Computed values

| formula | case | method | remark | shortest Co–C bond length [Å] | largest bonded Co–C distance [Å] | shortest adsorbate–surface Co–Al distance [Å] | max. Co-Al bond length (adsorbate-substrate) [Å] | height z (z = 0 at the top heavy atom of the adsorbate-free surface) [Å] |
|---|---|---|---|---|---|---|---|---|
| bare Al(111) | Co atom (in C5H5Co; bonded to 5 C, and to 4 Al of the surface) of the adsorbed product of the step CoCp2 → Co(C5H5)* + C5H5*, coverage 0.91 per nm² | r2SCAN+rVV10 | the product may have lower forms | 2.07 | 2.08 | 2.27 | 2.65 | 1.5 |